[transition-state theory on rev-vdW-DF2//r2SCAN+rVV10] bare Ru(10-10), HfCl4 adsorbed on a full inhibitor layer of (dimethylamino)trimethylsilane (bound by SiMe3(NMe2) → SiC5H14N* + ½ H2; 2.2 per nm²), 0.92 nm² cell (remark: not checked against measurements; it binds more strongly between the inhibitors; its electronic state is in doubt; r2SCAN+rVV10's magnetism here may be an artefact; with estimated vibrations): Arrhenius E_a for molecular desorption at 250 °C = 0.65 eV, log10(k_des/s⁻¹) for molecular desorption at 150 °C = 10.1, log10(k_des/s⁻¹) for molecular desorption at 250 °C = 11.6, log10(k_des/s⁻¹) for molecular desorption at 350 °C = 12.6
[transition-state theory on rev-vdW-DF2//r2SCAN+rVV10] bare W(110), (cyclopentadienyl)tris(dimethylamido)zirconium adsorbed on a full inhibitor layer of aniline (bound by aniline → C6H6N* + ½ H2; 2.7 per nm²), less one molecule per cell,, 1.48 nm² cell (remark: not checked against measurements; with estimated vibrations): Arrhenius E_a for molecular desorption at 250 °C = 1.53 eV, log10(k_des/s⁻¹) for molecular desorption at 150 °C = 5.9, log10(k_des/s⁻¹) for molecular desorption at 250 °C = 9.4, log10(k_des/s⁻¹) for molecular desorption at 350 °C = 11.8
[transition-state theory on HSE06-D3(BJ)//r2SCAN+rVV10] non-crystalline SiO₂ with 4.1 surface OH groups per square nanometer, tricarbonyl(trimethylenemethane)ruthenium adsorbed on a full inhibitor layer of 1,3-diisopropylimidazol-2-ylidene (bound by IiPr + H* → C9H17N2*; 0.7 per nm²), 1.45 nm² surface unit cell (remark: not checked against measurements; one patch of a glass that a learned potential made; the slab has a lower form; with estimated vibrations): Arrhenius E_a for molecular desorption at 250 °C = 0.59 eV, log10(k_des/s⁻¹) for molecular desorption at 150 °C = 10.5, log10(k_des/s⁻¹) for molecular desorption at 250 °C = 11.9, log10(k_des/s⁻¹) for molecular desorption at 350 °C = 12.8
[transition-state theory on optB88-vdW//r2SCAN+rVV10] bare Cu(111), bis(ethylcyclopentadienyl)ruthenium adsorbed on a full inhibitor layer of isopropanol (bound by iPrOH → C3H7O* + ½ H2; 3.4 per nm²), less one molecule per cell,, 1.48 nm² cell (remark: not checked against measurements; with estimated vibrations): Arrhenius E_a for molecular desorption at 250 °C = 1.03 eV, log10(k_des/s⁻¹) for molecular desorption at 150 °C = 6.0, log10(k_des/s⁻¹) for molecular desorption at 250 °C = 8.3, log10(k_des/s⁻¹) for molecular desorption at 350 °C = 9.9
[transition-state theory on HSE06-D3(BJ)//r2SCAN+rVV10] hydroxylated monoclinic ZrO2(-111), with 4.5 bridging OH per nm², MoCl5 adsorbed on a full inhibitor layer of ethanol (bound by EtOH + OH* → C2H5O* + H2O; 4.5 per nm²), less one molecule per cell,, 1.33 nm² cell (remark: not checked against measurements; with estimated vibrations): Arrhenius E_a for molecular desorption at 400 °C = 1.94 eV, log10(k_des/s⁻¹) for molecular desorption at 250 °C = -1.0, log10(k_des/s⁻¹) for molecular desorption at 400 °C = 3.2, log10(k_des/s⁻¹) for molecular desorption at 550 °C = 5.9
[transition-state theory on rev-vdW-DF2//r2SCAN+rVV10] non-crystalline HfO₂ with 6.7 surface OH groups per square nanometer, bis(cyclopentadienyl)dihydridomolybdenum adsorbed, 1.19 nm² surface unit cell (remark: not checked against measurements; one patch of a glass that a learned potential made): Arrhenius E_a for molecular desorption at 250 °C = 0.99 eV, log10(k_des/s⁻¹) for molecular desorption at 150 °C = 5.7, log10(k_des/s⁻¹) for molecular desorption at 250 °C = 8.0, log10(k_des/s⁻¹) for molecular desorption at 350 °C = 9.5, log10(k_des/s⁻¹) for molecular desorption at 450 °C = 10.5
[transition-state theory on r2SCAN+rVV10] bare TiN(100) slab, MoO2Cl2 adsorbed on a full inhibitor layer of isopropanol (bound by iPrOH → C3H7O* + ½ H2; 5.0 per nm²), 1.78 nm² surface unit cell (remark: not checked against measurements; its electronic state is in doubt; the adsorbed precursor is ionized, so this holds only at about one per cell; with estimated vibrations): Arrhenius E_a for molecular desorption at 400 °C = 0.78 eV, log₁₀ of the Arrhenius prefactor for desorption of the intact molecule, in s⁻¹, at 400 °C = 16.4, log10(k_des/s⁻¹) for molecular desorption at 250 °C = 8.8, log10(k_des/s⁻¹) for molecular desorption at 400 °C = 10.6, log10(k_des/s⁻¹) for molecular desorption at 550 °C = 11.6
[transition-state theory on r2SCAN+rVV10] bare Mo(110) slab, MoO2Cl2 adsorbed on a full inhibitor layer of pyridine (bound by pyridine → C5H4N* + ½ H2; 4.6 per nm²), 1.54 nm² surface unit cell (remark: not checked against measurements; it binds more strongly between the inhibitors; the adsorbed precursor is ionized, so this holds only at about one per cell; with estimated vibrations): Arrhenius E_a for molecular desorption at 400 °C = 1.15 eV, log10(k_des/s⁻¹) for molecular desorption at 250 °C = 5.3, log10(k_des/s⁻¹) for molecular desorption at 400 °C = 7.8, log10(k_des/s⁻¹) for molecular desorption at 550 °C = 9.3
[transition-state theory on optB88-vdW//r2SCAN+rVV10] amorphous Si3N4 with 4.3 NH2 and 4.3 NH per nm², bis(ethylcyclopentadienyl)ruthenium adsorbed on a full inhibitor layer of phenol (bound by phenol → C6H5O* + H*; 1.7 per nm²), 1.16 nm² cell (remark: not checked against measurements; one patch of a glass that a learned potential made; the slab has a lower form; with estimated vibrations): Arrhenius E_a for molecular desorption at 250 °C = 1.21 eV, log10(k_des/s⁻¹) for molecular desorption at 150 °C = 3.8, log10(k_des/s⁻¹) for molecular desorption at 250 °C = 6.6, log10(k_des/s⁻¹) for molecular desorption at 350 °C = 8.5
[transition-state theory on optB88-vdW//r2SCAN+rVV10] amorphous Al2O3 with 7.2 OH per nm², MoO2Cl2 adsorbed on a full inhibitor layer of (dimethylamino)dimethyl(octyl)silane (bound by SiMe2(nOct)(NMe2) + H* → SiC10H23* + C2H7N; 2.7 per nm²), 1.11 nm² cell (remark: not checked against measurements; one patch of a glass that a learned potential made; the slab has a lower form; with estimated vibrations): Arrhenius E_a for molecular desorption at 400 °C = 0.67 eV, log10(k_des/s⁻¹) for molecular desorption at 250 °C = 9.9, log10(k_des/s⁻¹) for molecular desorption at 400 °C = 11.4, log10(k_des/s⁻¹) for molecular desorption at 550 °C = 12.3
[transition-state theory on rev-vdW-DF2//r2SCAN+rVV10] bare Pt(111) slab, MoCl5 adsorbed on a full inhibitor layer of butylphosphonic acid (bound by BuPO3H2 → PC4H10O3* + ½ H2; 4.8 per nm²), 1.67 nm² surface unit cell (remark: not checked against measurements; with estimated vibrations): Arrhenius E_a for molecular desorption at 400 °C = 0.72 eV, log10(k_des/s⁻¹) for molecular desorption at 250 °C = 11.2, log10(k_des/s⁻¹) for molecular desorption at 400 °C = 12.8
[transition-state theory on rev-vdW-DF2//r2SCAN+rVV10] bare Co(0001), dicarbonyl(cyclopentadienyl)cobalt adsorbed on a full inhibitor layer of aniline (bound by aniline → C6H6N* + ½ H2; 2.0 per nm²), 1.47 nm² cell (remark: not checked against measurements; the inhibitors move aside, over an unknown barrier; with estimated vibrations): Arrhenius E_a for molecular desorption at 250 °C = 0.60 eV, log10(k_des/s⁻¹) for molecular desorption at 150 °C = 10.1, log10(k_des/s⁻¹) for molecular desorption at 250 °C = 11.4, log10(k_des/s⁻¹) for molecular desorption at 350 °C = 12.4